DFT results

HSE06 predicts that tetragonal NaAmNb₄O₁₂ [I4/mmm] has a calculated energy gap of 2.23 eV.
r²SCAN predicts that cubic Sr₁₁In₇ [Fm3̄m] has a volume of 39.3 Å³/atom.
r²SCAN predicts that Tb5O4(SeO3)2Cl3 [C2/m] has an energy separation ΔE to the next valence band of 0.00 eV.
r²SCAN predicts that monoclinic In₆Ga [C2/m] (remark: elastically unstable) has a mass density of 7.02 g/cm³.
r²SCAN gives hexagonal HfSe [P6̄m2] an Im ε_inter at ħω = 0.5 eV of 18, an Im ε_inter at ħω = 0.75 eV of 15, an Im ε_inter at ħω = 1 eV of 15, an Im ε_inter at ħω = 1.25 eV of 16, an Im ε_inter at ħω = 1.5 eV of 17 and an Im ε_inter at ħω = 2 eV of 20.
r²SCAN gives rhombohedral KLu(SO₄)₂ [R3̄] an energy above the ground-state hull of 0.0 meV/atom, a cohesive energy (E_coh) of 5.05 eV/atom and a mass density of 3.97 g/cm³.
r²SCAN gives rhombohedral K₄Ac₃PuO₈ [R3̄m] a magnitude of the Pu spin magnetic moment with spin-orbit coupling of 4.28 μB and a net spin moment with SOC of 4.85 μB per formula unit.
r²SCAN predicts that orthorhombic Ba₅PdAu₂O [Cmc2₁] has an unscreened plasma frequency of 1.57 eV, an RMS Fermi velocity of 2.76 ×10⁵ m/s, an interconnect figure of merit ρλ of 58.4 ×10⁻¹⁶ Ω m², a smallest intraband plasma frequency of 1.39 eV, a Drude plasma energy (maximum over directions) of 1.73 eV and a ρλ product along the best axis of 53.4 ×10⁻¹⁶ Ω m².
r²SCAN gives Co2FePdSe6 [R3] an unscreened plasma frequency of 2.78 eV, an RMS Fermi velocity of 3.18 ×10⁵ m/s, an interconnect figure of merit ρλ of 23.2 ×10⁻¹⁶ Ω m², a smallest intraband plasma frequency of 2.61 eV, a Drude plasma energy (maximum over directions) of 3.09 eV and a ρλ product along the best axis of 18.6 ×10⁻¹⁶ Ω m².
r²SCAN gives tetragonal LaVSn [P4/nmm] a mean atoms-in-molecules (AIM) basin volume for La of 26.7 Å3, a mean atoms-in-molecules (AIM) basin volume for V of 16.6 Å3 and a mean atoms-in-molecules (AIM) basin volume for Sn of 38.8 Å3.
r²SCAN gives tetragonal Ca₂Pt₇ZnP₃ [I4̄m2] a density of states at the Fermi energy including spin-orbit interaction of 0.28 per eV per atom and a cohesive energy including spin-orbit coupling of 4.89 eV/atom.
HSE06 predicts that triclinic C₁₈H₁₃BF₂N₂O₃ [P1̄] has a calculated smallest direct gap of 2.11 eV and a calculated band gap with SOC of 2.10 eV.